First-principles data

Task: estimate the r2SCAN+rVV10 result for the removal of one surface atom as TiBr4(g) on previously adsorbate-free (110) face of rutile-structure TiO$_2$ in which 2 bromine atoms take the place of each of 5.2 oxygen atoms per nm² (periodic surface cell, 1.15 nm² in area) (remark: not checked against measurements; a rebuilt layer, which a real surface needn't reach; an upper bound; sensitive to the slab's thickness).
Answer: energy of removal at the most favourable site found, using surface ligands where any are needed 2.33 eV

Q: What does PBEsol on HSE06 geometries give for Be on B's site next to C on N's site in BN in F-43m (charge -1, spin 1/2, about C3v symmetry, nucleus: N with 4 B at 1.55 to 1.59 Å, 2.45 Å from the atom with the most spin, mean of 3 alike)?
A: The isotropic ¹⁴N hfcc is 9.62 MHz, the dipolar hyperfine coupling T of ¹⁴N (A∥ = A$_{iso}$ + 2T) is 2.95 MHz, the e²Qq/h (¹⁴N) is 0.09 MHz and the net spin within the atom's Voronoi cell is 0.049 electrons.

Task: estimate the r2SCAN ΔSCF result for a Ga atom (neighbours O at 1.83, 1.88 and 1.88 Å; H at 1.58 Å; nearest metal Zn at 2.99 Å; 1.58 Å from the defect) at interstitial H (charge -1; as H on metal; nearest metals Ga at 1.6 Å, Ga at 2.1 Å, In at 3.1 Å, Ga at 3.3 Å and Ga at 3.4 Å) in amorphous multicomponent oxide with In, Ga and Zn cations in a mole ratio of 1:4:1 (remark: not checked against measurements; a learned potential made the glass; usually not the lowest form at this charge; includes a lasting rearrangement of the glass; without the cell's charged background, about 0.2 eV higher per unit of positive charge).
Answer: Ga 2p XPS binding energy shift vs. the mean over Ga atoms in the defect-free film 0.17 eV

Task: estimate the B3LYP-D4/C-PCM with no outer waters result for [VO(C$_6$H$_6$O$_7$)(OH)(H$_2$O)](aq) (distorted octahedral, singlet, ligand bound by 1 alcohol O and 2 carboxyl O, protonated at carboxyl O ×2; ligand, in any protonation state: citrate).
Answer: distance from the most positive H to its bonded O atom 0.973 Å, vibrational zero-point energy 454.2 kJ mol⁻¹ and vanadium coordination number (CN) 6